Pt2InS3 [P-3m1] by r²SCAN -> shortest Pt–S distance 2.36 angstrom, shortest Pt–In distance 2.85 angstrom
SnIr₂Ca₂ [C2/c, monoclinic] by r²SCAN -> Ir–Ir nearest-neighbor distance 2.46 angstrom, shortest Ir–Sn distance 2.66 angstrom, shortest Ca–Ir distance 3.00 angstrom
Ga₅Rh₆Mg [Immm, orthorhombic] by r²SCAN -> shortest Rh–Ga distance 2.57 angstrom, shortest Mg–Rh distance 2.64 angstrom
BiMg₄RbSb₂ [P4/mmm, tetragonal] by r2SCAN+rVV10 -> shortest Mg–Sb distance 2.82 angstrom, shortest Mg–Bi distance 3.02 angstrom, shortest Rb–Sb distance 4.00 angstrom
AuNiLaSi₂ [I4̄m2, tetragonal] by r²SCAN -> Si–Si nearest-neighbor distance 2.43 angstrom, shortest Au–Si distance 2.48 angstrom, shortest Ni–Si distance 2.48 angstrom, shortest La–Si distance 3.23 angstrom
C₂₀H₃₂Ag₂N₆O₆P₂ [P1̄, triclinic] by r2SCAN+rVV10 -> shortest O–H distance 0.98 angstrom, shortest C–H distance 1.08 angstrom, shortest C–O distance 1.25 angstrom, C–C nearest-neighbor distance 1.39 angstrom, shortest C–N distance 1.45 angstrom, shortest C–P distance 1.85 angstrom
SrRbSbCl₆ [P312, trigonal] by r2SCAN+rVV10 -> shortest Sb–Cl distance 2.67 angstrom, shortest Sr–Cl distance 2.88 angstrom, shortest Rb–Cl distance 3.24 angstrom
Sn₄Au₅Sb [R3̄m, rhombohedral] by r²SCAN -> shortest Au–Sn distance 2.84 angstrom, shortest Au–Sb distance 2.85 angstrom
Pt₂PdSc [P4/mmm, tetragonal] by r²SCAN -> Pt–Pt nearest-neighbor distance 2.81 angstrom, shortest Sc–Pd distance 2.81 angstrom
SnNiHf₁₀Sb₄ [I422, tetragonal] by r²SCAN -> Hf–Hf nearest-neighbor distance 2.77 angstrom, shortest Ni–Sn distance 2.77 angstrom, shortest Hf–Ni distance 2.85 angstrom, shortest Hf–Sb distance 2.90 angstrom
Bi2CrSe4Cl [C2/m] by r2SCAN+rVV10 -> shortest Cr–Se distance 2.56 angstrom, shortest Bi–Se distance 2.77 angstrom, shortest Bi–Cl distance 3.12 angstrom
Ag₆SbBr₁₂ [R3̄, rhombohedral] by r2SCAN+rVV10 -> shortest Ag–Br distance 2.62 angstrom, shortest Sb–Br distance 2.74 angstrom
Ti6SnBi [Pm-3] by r²SCAN -> Ti–Ti nearest-neighbor distance 2.60 angstrom, shortest Ti–Sn distance 2.95 angstrom, shortest Ti–Bi distance 2.97 angstrom
Au₃MgBa₂Ge₄ [P4̄m2, tetragonal] by r²SCAN -> shortest Au–Ge distance 2.65 angstrom, shortest Mg–Ge distance 2.74 angstrom, shortest Ba–Ge distance 3.49 angstrom
CoZr [Pnma, orthorhombic] by r²SCAN -> shortest Zr–Co distance 2.54 angstrom
Fe₂BiSr₃O₉ [P3̄m1, trigonal] by r2SCAN+U -> shortest Fe–O distance 1.95 angstrom, shortest Bi–O distance 2.07 angstrom, shortest Sr–O distance 2.73 angstrom
HfPdCuSi2 [I-4m2] by r²SCAN -> Si–Si nearest-neighbor distance 2.27 angstrom, shortest Cu–Si distance 2.39 angstrom, shortest Pd–Si distance 2.39 angstrom, shortest Hf–Si distance 2.90 angstrom
TiCuAu2 [Pmmn] by r²SCAN -> shortest Ti–Au distance 2.69 angstrom, shortest Cu–Au distance 2.70 angstrom
RuSnRhO₆ [P4₂nm, tetragonal] by r²SCAN -> shortest Ru–O distance 1.95 angstrom, shortest Rh–O distance 1.97 angstrom, shortest Sn–O distance 2.04 angstrom
PaSc₂K₂Se₆ [C2/m, monoclinic] by r2SCAN+rVV10 -> shortest Sc–Se distance 2.73 angstrom, shortest Pa–Se distance 2.85 angstrom, shortest K–Se distance 3.24 angstrom
Al₃CuTi₂ [R3̄m, rhombohedral] by r²SCAN -> shortest Cu–Al distance 2.47 angstrom, Ti–Ti nearest-neighbor distance 2.87 angstrom
Pa₃LiRb₄S₈ [R3̄m, rhombohedral] by r2SCAN+rVV10 -> shortest Pa–S distance 2.75 angstrom, shortest Li–S distance 2.83 angstrom, shortest Rb–S distance 3.27 angstrom
NbMn3Rh4 [P4/mmm] by r²SCAN -> shortest Mn–Rh distance 2.66 angstrom, shortest Nb–Rh distance 2.66 angstrom
HfPu₃Rb₄Te₈ [R3̄m, rhombohedral] by r2SCAN+rVV10 -> shortest Hf–Te distance 2.94 angstrom, shortest Pu–Te distance 3.15 angstrom, shortest Rb–Te distance 3.58 angstrom
Sn₂Co₂Th [P4/nmm, tetragonal] by r²SCAN -> shortest Co–Sn distance 2.48 angstrom, shortest Th–Co distance 3.28 angstrom
Zn₄MgCa₃ [P4/mmm, tetragonal] by r²SCAN -> Zn–Zn nearest-neighbor distance 2.84 angstrom, shortest Mg–Zn distance 2.89 angstrom, shortest Ca–Zn distance 3.13 angstrom
CaSn2F11 [Ibam] by r²SCAN -> shortest Sn–F distance 1.94 angstrom, F–F nearest-neighbor distance 2.09 angstrom, shortest Ca–F distance 2.40 angstrom
IrSrN [P4₂/mmc, tetragonal] by r²SCAN -> shortest Ir–N distance 1.88 angstrom, shortest Sr–N distance 2.73 angstrom
TiTeS [P3m1] by r2SCAN+rVV10 -> shortest Ti–S distance 2.40 angstrom, shortest Ti–Te distance 2.79 angstrom
OsCoSrO₆ [P312, trigonal] by r2SCAN+U -> shortest Co–O distance 1.88 angstrom, shortest Os–O distance 1.88 angstrom, shortest Sr–O distance 2.53 angstrom
Zn₂CuRh₅B₂ [P4/mbm, tetragonal] by r²SCAN -> shortest Rh–B distance 2.10 angstrom, shortest Rh–Cu distance 2.53 angstrom, shortest Zn–B distance 2.54 angstrom
Fr2Rb3IO6 [C2/m] by r²SCAN -> shortest I–O distance 1.92 angstrom, shortest Rb–O distance 2.80 angstrom, shortest Fr–O distance 2.93 angstrom